According to PET-MAD-S 1.6 (machine-learned potential), K3F2Br (space group Immm) (remark: without LO-TO splitting) has an ω_max(Γ) of 237 1/cm.
At the r2SCAN meta-GGA level, Cu2HfSc3 (space group P4mm) (remark: without LO-TO splitting) shows an ω_max(Γ) of 215 1/cm.
At the DFT (PBEsol) level, Ni3PdCo2 (space group C2/m) (remark: without LO-TO splitting) shows an ω_max(Γ) of 292 1/cm.
At the EAM (force field) level, NiPt2W (space group I4/mmm) (remark: without LO-TO splitting) shows an ω_max(Γ) of 205 1/cm.
According to MACE-MPA-0 (machine-learned potential), AlAgY (space group P-6m2) (remark: without LO-TO splitting) has an ω_max(Γ) of 254 1/cm.
At the DFT (PBEsol) level, ordered Hg0.4Zn0.6Se0.6Te0.4 (space group Cm) (remark: without LO-TO splitting) shows an ω_max(Γ) of 210 1/cm.
According to MACE-MPA-0+D3(BJ) (machine-learned potential), BiHgRbBr6 (space group P312) (remark: without LO-TO splitting) has an ω_max(Γ) of 152 1/cm.
At the DFT (PBEsol) level, Ni3Pt2Fe2 (space group I4/mmm) (remark: without LO-TO splitting) shows an ω_max(Γ) of 291 1/cm.
At the DFT (PBEsol) level, Fe6ScGe4 (space group R-3m) (remark: not the ground state; without LO-TO splitting) shows an ω_max(Γ) of 341 1/cm.
According to DFT (PBEsol), strontium nickelate (SrNiO3) (space group P63mc) (remark: without LO-TO splitting) has an ω_max(Γ) of 668 1/cm.
At the DFT (PBEsol) level, Al3PdY3Si2 (space group P-62m) (remark: without LO-TO splitting) shows an ω_max(Γ) of 324 1/cm.
At the MACE-MPA-0 (machine-learned potential) level, RhMg2Si (space group P63/mmc) (remark: without LO-TO splitting) shows an ω_max(Γ) of 320 1/cm.